Q: What does HISS give for interstitial H near the Si₃N₄/Si(001) interface (2.1 Å into the Si from interface 1, bonded to 1 Si at charge +1, bonded to 1 Si at charge -1) (remark: one site in one model; its depth differs with its charge; the same calculation in HSE06 missed its lab check)?
A: The E(+1/0) − E_V, with E_V of Si is 0.75 eV.

Q: What does r²SCAN+rVV10 give for the band of the antisymmetric deformation of CH3 bonded to N (12 modes per cell) at the reacting site after the step N-H* + Hf(NMe2)4 → N-Hf(NMe2)3* + HNMe2 on AlN(101̄0) slab with a single H adsorbed on every top-layer N and a single NH₂ on every top-layer Al (cell area 0.9 nm²) (remark: noisy force constants; the product may have lower forms)?
A: The intensity-weighted centroid of the harmonic frequencies is 1473 cm^-1 and the harmonic wavenumber after deuteration (H → D) is 1062 cm^-1.